{"formula": "Ba4CaCu2F28Fe4", "sg": "C2", "xc": "r²SCAN+U", "net magnetic moment [μB/atom]": 0.0}
{"formula": "CrCuGa2Ir4", "sg": "P4/mmm", "xc": "r2SCAN meta-GGA", "net magnetic moment [μB/atom]": 0.0}
{"formula": "ClNiO2", "sg": "P-1", "xc": "r²SCAN+U+rVV10", "net magnetic moment [μB/atom]": 0.2}
{"formula": "KPdUSe3", "sg": "Cmcm", "xc": "r²SCAN+rVV10", "net magnetic moment [μB/atom]": 0.0}
{"formula": "Cu3Mn4S8", "sg": "Cm", "xc": "r2SCAN meta-GGA", "net magnetic moment [μB/atom]": 1.0}
{"formula": "FeO6OsSr2", "sg": "Fm-3m", "xc": "r²SCAN+U", "net magnetic moment [μB/atom]": 0.0}
{"formula": "CrO6PaRu", "sg": "P-31c", "xc": "r²SCAN+U", "net magnetic moment [μB/atom]": 0.1}
{"formula": "La5NSi3", "sg": "I4/mcm", "xc": "r2SCAN meta-GGA", "net magnetic moment [μB/atom]": 0.2}
{"formula": "GdCrO3", "sg": "Pnma", "xc": "r²SCAN+U", "net magnetic moment [μB/atom]": 0.0}
{"formula": "FePt6Ta", "sg": "P4/mmm", "xc": "r2SCAN meta-GGA", "net magnetic moment [μB/atom]": 0.0}
{"formula": "MnNiP2", "sg": "Pmn21", "xc": "r2SCAN meta-GGA", "net magnetic moment [μB/atom]": 0.0}
{"formula": "Cl5InU", "sg": "C2/c", "xc": "r²SCAN+U", "net magnetic moment [μB/atom]": 0.0}
{"formula": "FeInLa2O6", "sg": "P2_1/c", "xc": "r²SCAN+U", "net magnetic moment [μB/atom]": 0.0}
{"formula": "InLi8O6", "sg": "R-3", "xc": "r2SCAN meta-GGA", "net magnetic moment [μB/atom]": 0.1}
{"formula": "F2K", "sg": "C2", "xc": "r2SCAN meta-GGA", "net magnetic moment [μB/atom]": 0.0}
{"formula": "CuF6MgNa2", "sg": "P2_1/c", "xc": "r2SCAN meta-GGA", "net magnetic moment [μB/atom]": 0.1}
{"formula": "AgFeGe2O6", "sg": "C2/c", "xc": "r²SCAN+U", "net magnetic moment [μB/atom]": 0.0}
{"formula": "Ga2MoO6Sc", "sg": "C2/c", "xc": "r²SCAN+U", "net magnetic moment [μB/atom]": 0.0}
{"formula": "Cl8Mn2PbSr", "sg": "I-4m2", "xc": "r²SCAN+U+rVV10", "net magnetic moment [μB/atom]": 0.0}
{"formula": "MoRh2Pt6", "sg": "P42/mnm", "xc": "r2SCAN meta-GGA", "net magnetic moment [μB/atom]": 0.0}
{"formula": "Am3FeO6", "sg": "Cmc2_1", "xc": "r²SCAN+U", "net magnetic moment [μB/atom]": 1.3}
{"formula": "EuHIS", "sg": "P6_3mc", "xc": "r²SCAN+rVV10", "net magnetic moment [μB/atom]": 1.8}
{"formula": "Cl5MgMnRb", "sg": "C2/c", "xc": "r²SCAN+U+rVV10", "net magnetic moment [μB/atom]": 0.0}
{"formula": "BiCl6CuTl", "sg": "C2", "xc": "r²SCAN+U+rVV10", "net magnetic moment [μB/atom]": 0.0}
{"formula": "Cs2VI2Cl4", "sg": "Immm", "xc": "r²SCAN+U+rVV10", "net magnetic moment [μB/atom]": 0.1}
{"formula": "GdO6RhSr3", "sg": "R-3c", "xc": "r2SCAN meta-GGA", "net magnetic moment [μB/atom]": 0.6}
{"formula": "AlFe9La2", "sg": "Cmmm", "xc": "r2SCAN meta-GGA", "net magnetic moment [μB/atom]": 1.7}
{"formula": "Cr3FO12Sr5", "sg": "P2_1", "xc": "r²SCAN+U", "net magnetic moment [μB/atom]": 0.1}
{"formula": "CoSb3Ti5", "sg": "P6_3/mcm", "xc": "r2SCAN meta-GGA", "net magnetic moment [μB/atom]": 0.0}
{"formula": "Ca2Mn2Ni15", "sg": "R-3m", "xc": "r2SCAN meta-GGA", "net magnetic moment [μB/atom]": 0.9}
{"formula": "Li2S6U2Zr", "sg": "C2/m", "xc": "r2SCAN meta-GGA", "net magnetic moment [μB/atom]": 0.5}
{"formula": "C22H16CuN10O6", "sg": "P-1", "xc": "r²SCAN+rVV10", "net magnetic moment [μB/atom]": 0.0}